Within r2SCAN, ZrPd₁₂Bi₃ (space group P4/mmm, no. 123) is found to have a mean atomic volume of 16.9 Å³/atom.
Sr₃HgPtO₆ (space group R3̄c, no. 167) was studied in r2SCAN, where its minimum platinum–oxygen bond distance d_min equals 2.04 Å, its minimum mercury–oxygen bond distance d_min equals 2.42 Å and its minimum strontium–oxygen bond distance d_min equals 2.58 Å.
Hf₂Pd₅Pt₅ (space group C2/m, no. 12) was studied in r2SCAN, where its unscreened Drude ħω_p equals 3.42 eV, its lowest unscreened intraband plasma energy over electric-field directions equals 3.17 eV, its lowest plasmon excitation energy equals 23.08 eV, its localized surface plasmon resonance quality factor −ε_1/ε_2 at 633 nm equals 0.01, its solar absorptance of an opaque sample equals 39 % and its daylight transmission at 10 nm thickness equals 18 %.
Na4MnSbO6 (space group P1) was studied in r2SCAN+U shifted to the HSE06 gap, where its threshold energy for direct absorption of 1 per micrometer equals 2.91 eV, its calculated offset of the absorption onset above the band gap equals 0.06 eV, its threshold energy for direct absorption of 10 per micrometer equals 4.42 eV, its optical absorption coefficient for vertical transitions at a wavelength of 589 nm equals 0.00 per μm and its ideal solar cell efficiency η (thickness L = 0.5 μm, direct absorption) equals 3.9 %.
Within r2SCAN, TaCoIr₂ (space group P4/mmm, no. 123) is found to have a mean net atomic charge of Ta from Bader analysis of 1.67 e, a mean net atomic charge of Co from Bader analysis of 0.16 e and a mean net atomic charge of Ir from Bader analysis of -0.91 e.
CsCaAsI6 (space group P312) was studied in r2SCAN+rVV10, where its mean atomic volume equals 48.0 Å³/atom.
CaAu₂In (space group Fm3̄m, no. 225) was studied in r2SCAN, where its D(E_F) with spin-orbit interaction equals 0.36 per eV per atom.
Cs₃Tm(PO₄)₂ (space group P3̄m1, no. 164) was studied in r2SCAN, where its occupation n_5p per Cs atom equals 5.9, its DOS-weighted average of E − E_VBM over occupied Cs 5p states equals -6.68 eV, its occupation n_5d per Tm atom equals 1.3, its DOS-weighted average of E − E_VBM over occupied Tm 5d states equals -3.65 eV, its occupation n_3p per P atom equals 1.1 and its DOS-weighted average of E − E_VBM over occupied P 3p states equals -4.68 eV.
La₃IrIn₃Si₂ (space group P6̄2m, no. 189) was studied in r2SCAN (remark: metallic, and in good metals electrons carry most of the heat), where its K/G equals 1.58, its longitudinal sound velocity equals 4.40 km s⁻¹, its speed of sound (transverse waves) equals 2.58 km s⁻¹, its Debye sound velocity v_D equals 2.86 km s⁻¹, its Debye temperature equals 295 K and its glass limit of κ_lat equals 0.64 W m⁻¹ K⁻¹.
Within r2SCAN+rVV10, Sc₁₃Os₃Br₁₆ (space group Pnnm, no. 58) is found to have a ΔH_f of -1.48 eV atom⁻¹.
Within r2SCAN, TmCuSi (space group P6₃/mmc, no. 194) is found to have a CIE 1976 lightness of 79, a color coordinate a* of 2, a yellowness (b*) of 24 and a CIELAB chroma of 24.
Within r2SCAN, YAuSnS₃ (space group Cmcm, no. 63) is found to have an electron effective mass m_n* (density of states) of 1.9 m_e, an effective density of states in the conduction band at room temperature of 6.4e+19 cm⁻³, an energy separation to the next conduction band of 0.00 eV, a hole effective mass m_h* of 0.40 m_e, a hole density-of-states effective mass of 0.55 m_e and an effective density of states in the valence band at room temperature of 1e+19 cm⁻³.